Computed values

ordered In$_{0.4}$Ga$_{0.6}$As$_{0.6}$Sb$_{0.4}$(1 0 0) surface (Imm2), film 8.5 angstroms in thickness / HSE06 (remark: doubtful: it includes the strain energy of another functional's geometry) / surface energy: 0.46 J m⁻²
Sr$_{3}$In$_{4}$Ga$_{2}$(0 1 0) surface (C2/m), film 9.7 angstroms in thickness / optB88-vdW (remark: doubtful: it includes the strain energy of another functional's geometry) / surface energy: 0.72 J m⁻²